Simulation summary

[PBEsol] ScZrFe3Ru in R3m: shear modulus = 63 GPa, Young's modulus = 168 GPa